DFT results

Crystal & Symmetry & Functional & Total magnetic moment per atom [Bohr magnetons per atom] \\
\hline
Be1 Ca1 H1 Sb1 & P3m1 & hybrid DFT (HSE06) & 0.00 \\
Ga3 Ni1 Ta5 & P6$_3$/mcm & r2SCAN+rVV10 & 0.00 \\